First-principles data

Q: What does DFT (r2SCAN) give for In4NP2Bi in P3m1, no. 156?
A: The calculated density is 6.022 g cm⁻³, the mean NN distance is 2.452 Å, the lattice parameter a is 4.115 Å, the unit-cell edge length c is 13.99 Å and the average of the 4 shortest interatomic distances from the Bi site is 2.854 Å.

Task: estimate the HSEsol result for MnCo in Pmma, no. 51 (+0.5% isotropic strain within the (001) plane).
Answer: N(E) within ~0.2 eV of EF 0.420 states/eV per atom, mean magnitude of the group velocity on the Fermi surface 5.792 10⁵ m/s, E_strained − E_unstrained 1.125 meV/atom and mean in-plane stress (negative in compression) 3.631 GPa

Q: What does hybrid DFT (HSE06) give for Hg2OTe in I-42d?
A: The calculated VBM–CBM gap is 0.00 eV.

Q: What does DFT (PBEsol) give for CdHgZn2S4 in R3m, no. 160?
A: The elastic stiffness c13 is 47.63 GPa, the elastic stiffness c33 is 122.8 GPa, the elastic stiffness c44 is 20.58 GPa, the Hill-averaged Poisson ratio is 0.346, the isotropic aggregate VP is 4.261 km/s and the transverse sound velocity vt of the polycrystalline aggregate is 2.065 km/s.

Task: estimate the PET-OMat-S (machine-learned potential) result for fluorite-type NiSi2.
Answer: frequency of the lowest Γ-point optical mode (negative values denote imaginary frequencies) 292.4 1/cm

Task: estimate the DFT (PBEsol) result for NaLi3Te2 in P-4m2, no. 115 (remark: without LO-TO splitting).
Answer: highest Γ-point phonon frequency 349 1/cm

Q: What does OFR2 give for SrMgAgSn2 in I-4m2 (+3% uniaxial strain along [001])?
A: The N(E) within ~0.2 eV of EF is 0.221 states/eV per atom, the E_strained − E_unstrained is 5.822 meV/atom and the tension-positive uniaxial stress is 2.399 GPa.

Task: estimate the PET-OMAD-S (machine-learned potential) result for CsLiSnS2 in C2/m, no. 12.
Answer: volume per atom 27.7 Å^3/atom